First-principles data

When the reaction O-H* + O-In(NMe2)2* → (O)2In(NMe2)* + HNMe2 (later ligand exchange; following O-H* + In(NMe2)3 → O-In(NMe2)2* + HNMe2; the grafted In is bonded to two O of the surface) on hydroxylated bixbyite In2O3(111) surface with a bridging OH density of 3.4 nm⁻² (1.78 nm² surface cell) is calculated with rev-vdW-DF2//r2SCAN+rVV10 (remark: not checked against measurements; other bonds change too), the reaction energy including product desorption is 1.87 eV and the energy of desorption of the gaseous product is 1.93 eV.